Calculated properties

compound, symmetry, case, functional, remark, result
FeNiAl2, P4/mmm, -, GAM, -, min. optical phonon freq. at Γ (imag. as negative) 207.6 cm-1
Mg4Zn3O7, R-3m, -, rigid-ion Morse (force field), without LO-TO splitting, highest Γ-point phonon frequency 725 cm-1
Cr5Ge3C, P63/mcm, -, r2SCAN meta-GGA, doubtful: it includes the strain energy of another functional's geometry, E_form 0.1 eV atom⁻¹
Al2ZrO5, Cmcm, -, GGA-PBEsol, -, incompressibility 168 GPa
Ti2Ir3CuSi4, P-4m2, -, r2SCAN meta-GGA, -, elastic tensor component C33 333.0 GPa; elastic tensor component C44 45.59 GPa; Poisson's ratio (Hill) 0.387
RuCo6Ag3, P3m1, -, optPBE-vdW, -, net magnetic moment μ 0.9 μB per atom
ZrPt5Ag2, I4/mmm, -, MACE-MPA-0 (machine-learned potential), -, volume 17 A^3/atom
Mg3Pd4Ga2, P-3m1, (0001) in-plane biaxial strain of +1.2%, r2SCAN+SOC, -, density of states N(E) averaged over approximately EF ± 0.2 eV 0.343 states/eV per atom; mean biaxial stress (tension positive) 2.643 GPa
RbSc5Te4Se4, Cm, (001) in-plane biaxial strain of +2.4%, r2SCAN meta-GGA, -, cell parameter a 21.29 Å; b lattice parameter 4.134 Å; lattice parameter c 9.939 Å; density ρ 4.489 g/cm3; mean nearest-neighbour (NN) spacing 2.835 Å; smallest first-neighbour distance of rubidium 3.711 Å
Sc3InAl2N6, Amm2, -, r2SCAN-L, doubtful, harmonic mean of the directional hole effective masses 0.413 m₀
pavonite (AgBi3S5), -, (100) in-plane biaxial strain of -1.5%, PET-MAD-S 1.6 (machine-learned potential), -, total energy per atom referenced to zero strain 2.082 meV atom⁻¹; mean biaxial stress (tension positive) -0.883 GPa
La2NiCdO6, R3, "R3-ordered, unlike-pair fraction 43%", optB86b-vdW+U, -, harmonic mean of the directional hole effective masses 2.445 m₀